Simulation summary

| Formula | Case | Functional | Remark | Result |
|---|---|---|---|---|
| α-quartz SiO2(10-10) with 7.6 vicinal silanols per nm² | recoil ejection of Si(OH) from the surface, center-of-mass impulse on Si(OH) along the outward normal, with its Si atom 1.35 Å below the highest atom and 3 Si-O bonds to the substrate, cell area 1.31 nm², T = 0 K | r2SCAN molecular dynamics | not checked against measurements; the threshold for a recoil of one of its atoms alone could be quite different | minimum recoil energy for the Si to leave as SiO(OH) 25.4 eV |
| gaseous YCp2H | name: bis(cyclopentadienyl)hydridoyttrium | B2GP-PLYP-D3(BJ)//ωB97X-D3(BJ) | not checked against measurements | vertical ionisation energy (VIE) 8.23 eV; adiabatic ionization potential with rearrangement of the cation 7.04 eV; adiabatic electron affinity 0.25 eV; E(neutral) − E(anion) at the anion's equilibrium geometry 0.36 eV |
| aniline adsorbed on GaAs(100)-(2×2), ending in As-S pairs | coverage 0.78 per nm², intact | rev-vdW-DF2//r2SCAN+rVV10 | not checked against measurements | adsorption energy E_ads (negative = exothermic) -0.62 eV |
| product complex (PC) for the silylation Rh(CH2CHCH2)3(g) + Si2Cl6(g) → Rh(CH2CHCH2)2(SiCl3)(g) + SiCl3CH2CHCH2(g) | singlet state | ωB97X-D3(BJ) | - | Si–C separation for the bond created by the reaction 1.85 Å; Mayer bond order of the Si–C bond formed in the reaction 1.10 |
| clean Co(0001) surface | Cl atom (bonded to 3 Co of the surface; one of 4 alike) of reacted SnCl4 (split into Sn (on Co) and 4 × Cl (on Co)), surface coverage 1.19 nm⁻² | RPBE ΔSCF on r2SCAN+rVV10 geometries | its lab check passed, but had no case like this; other products may be lower | BE(Cl 2p3/2) relative to the Fermi edge with single-line experimental calibration 198.68 eV |
| α-aluminum(III) oxide | Al-site Hf next to the Al vacancy, charge +2, spin 2, about C1 symmetry, nucleus: O with 3 Al at 1.90 to 2.05 Å, 2.84 Å from the atom with the most spin | r2SCAN on HSE06 geometries | the ground state is unsure; in a test radical the isotropic part was over 25% off the all-electron value | isotropic part of the ¹⁷O hyperfine tensor -23.7 MHz; ¹⁷O dipolar hyperfine coupling T (A∥ = a_iso + 2T) -27.5 MHz |
| monoclinic zirconium(IV) oxide | O-site F next to Zr-site Ga, minimum-energy configuration at every charge state | HSE06 | not checked against measurements | formation energy change ΔE_form of the defect in charge state 0 for a -1.5% hydrostatic change in cell volume -22 meV; formation energy change ΔE_form of the defect in charge state 0 for a +1.5% hydrostatic change in cell volume 17 meV; change in defect formation energy at -2% biaxial strain in the (001) plane for charge state 0 -222 meV; change in defect formation energy at +2% biaxial strain in the (001) plane for charge state 0 103 meV; formation energy relative to the unstrained crystal at -1% strain under [100] uniaxial stress, defect charge 0 -7 meV; formation energy relative to the unstrained crystal at +1% strain under [100] uniaxial stress, defect charge 0 6 meV |
| transition state in the aqueous cleavage of the Nb-N bond of NbO(OH)2-NHNbO(OH)2 (a cluster model of the oxidised surface of a nitride of Nb) by water | 3 further explicit waters, in pure water, hydrolysis; at this point: Nb-N breaks | B3LYP-D4/C-PCM | - | imaginary frequency (absolute value) 42 cm-1 |